First-principles data

crystal	system	theory	remark	result
amorphous phase of In-Ga-Zn-O with 10:1:1 cation stoichiometry	O atom (neighbours Ga at 1.88 Å (which has 4 O), Zn at 1.97 Å (4 O), In at 2.22 Å (5 O), In at 2.33 Å (5 O); 2.85 Å from the defect) at interstitial H (charge -1; as H on metal; nearest metals In at 1.8 Å, Zn at 2.7 Å, In at 2.9 Å, In at 3.3 Å and Ga at 3.3 Å)	DFT-r2SCAN	such values missed their lab check; a learned potential made the glass; the structure isn't a minimum in HSE06; usually not the lowest form at this charge	¹⁷O C_Q -2.67 MHz; electric field gradient asymmetry parameter 0.28
amorphous gallium-zinc oxide (1:1 Ga:Zn)	O atom (bonded to 2 Ga and 1 Zn; 3.55 Å from the defect) at interstitial H (charge -1; as H on metal; nearest metals Zn at 1.6 Å, Zn at 1.7 Å, Ga at 3.2 Å, Ga at 3.2 Å and Ga at 3.5 Å)	HSE06 on r2SCAN geometries	such values missed their lab check; a learned potential made the glass; usually not the lowest form at this charge; includes a lasting rearrangement of the glass	¹⁷O C_Q 4.91 MHz
amorphous Ga-Zn oxide (Ga:Zn = 2:1)	O atom (bonded to 2 Ga and 1 Zn; 3.77 Å from the defect) at an O vacancy holding one H (charge -1; as H on metal; the missing O was bonded to 2 Ga and 1 Zn; nearest metals Ga at 1.6 Å, Zn at 1.8 Å, Ga at 3.1 Å, Zn at 3.4 Å and Ga at 3.5 Å)	LAK on r2SCAN geometries	such values missed their lab check; a learned potential made the glass; metals trap two of the electrons	¹⁷O C_Q 4.87 MHz
amorphous phase of In-Ga-Zn-O with 2:1:3 cation stoichiometry	O atom (bonded to 3 In and 1 Zn; 2.61 Å from the defect) at an O vacancy holding two H (charge 0; as two H on metals; the missing O was bonded to 4 In; nearest metals In at 2.2 Å, In at 2.3 Å, In at 2.4 Å, In at 2.8 Å and Zn at 3.0 Å)	LAK on r2SCAN geometries	such values missed their lab check; a learned potential made the glass; the sign means little, as η is near 1	¹⁷O C_Q -1.97 MHz
amorphous gallium-zinc oxide (1:5 Ga:Zn)	O atom (bonded to 4 Zn; 2.41 Å from the defect) at an O vacancy (charge 0; the missing O was bonded to 1 Ga and 3 Zn; nearest metals Ga at 1.5 Å, Zn at 1.6 Å, Zn at 2.7 Å, Zn at 2.8 Å and Zn at 3.1 Å)	LAK on r2SCAN geometries	such values missed their lab check; a learned potential made the glass	¹⁷O C_Q -3.07 MHz
amorphous In-Ga oxide (In:Ga = 2:1)	O atom (bonded to 3 In and 1 Ga at 1.95 to 2.39 Å), defect-free, quenched sample 4	LAK on r2SCAN geometries	such values missed their lab check; a learned potential made the glass	¹⁷O C_Q 2.77 MHz
amorphous gallium-zinc oxide (1:2 Ga:Zn)	O atom (neighbours Ga at 1.87 Å (which has 4 O), Zn at 1.96 Å (4 O), Zn at 2.03 Å (4 O), Zn at 2.12 Å (4 O); 2.69 Å from the defect) at an O vacancy (charge +2; the missing O was bonded to 1 Ga and 2 Zn; nearest metals Zn at 2.3 Å, Zn at 2.6 Å, Ga at 2.9 Å, Zn at 3.1 Å and Zn at 3.1 Å)	LAK on r2SCAN geometries	such values missed their lab check; a learned potential made the glass	¹⁷O C_Q 2.51 MHz; electric field gradient asymmetry parameter 0.81
amorphous indium-gallium oxide (1:5 In:Ga)	O atom (bonded to 3 Ga; 3.00 Å from the defect) at interstitial H (charge -1; as a hydroxyl; nearest metals Ga at 2.6 Å, In at 2.7 Å, Ga at 2.8 Å, Ga at 2.9 Å and Ga at 3.2 Å)	DFT-r2SCAN	such values missed their lab check; a learned potential made the glass; metals trap two of the electrons, and in HSE06 such forms are almost never as stable as charge +1; includes a lasting rearrangement of the glass	¹⁷O C_Q 4.79 MHz; electric field gradient asymmetry parameter 0.82
amorphous phase of In-Ga-Zn-O with 2:3:1 cation stoichiometry	O atom (bonded to 3 Ga; 2.53 Å from the defect) at an O vacancy (charge +2; the missing O was bonded to 2 In, 1 Ga and 1 Zn; nearest metals In at 2.1 Å, Ga at 2.2 Å, In at 2.3 Å, Zn at 2.6 Å and In at 3.2 Å)	LAK on r2SCAN geometries	such values missed their lab check; a learned potential made the glass	¹⁷O C_Q 4.29 MHz
amorphous indium-zinc oxide (2:1 In:Zn)	O atom (bonded to 3 In and 1 Zn; 3.26 Å from the defect) at an O vacancy holding one H (charge +1; as H on metal; the missing O was bonded to 3 In; nearest metals In at 2.0 Å, In at 2.3 Å, In at 3.4 Å, In at 3.6 Å and In at 3.8 Å)	DFT-r2SCAN	such values missed their lab check; a learned potential made the glass	¹⁷O C_Q 2.12 MHz; electric field gradient asymmetry parameter 0.76
amorphous In-Ga oxide (In:Ga = 1:2)	O atom (bonded to 3 Ga; 3.62 Å from the defect) at an O vacancy holding one H (charge -1; as H on metal; the missing O was bonded to 1 In and 2 Ga; nearest metals Ga at 1.8 Å, In at 2.1 Å, Ga at 2.4 Å, In at 3.0 Å and Ga at 3.6 Å)	LAK on r2SCAN geometries	such values missed their lab check; a learned potential made the glass; it may ionize in a larger cell; metals trap two of the electrons, and in HSE06 such forms are almost never as stable as charge +1	¹⁷O C_Q 5.88 MHz
amorphous gallium-zinc oxide (5:1 Ga:Zn)	O atom (bonded to 2 Ga and 1 Zn; 2.80 Å from the defect) (the higher in coupling of 2 such) at interstitial H (charge -1; as H on metal; nearest metals Zn at 1.6 Å, Ga at 1.8 Å, Ga at 2.7 Å, Ga at 2.8 Å and Ga at 2.8 Å)	LAK on r2SCAN geometries	such values missed their lab check; a learned potential made the glass; usually not the lowest form at this charge	¹⁷O C_Q 4.91 MHz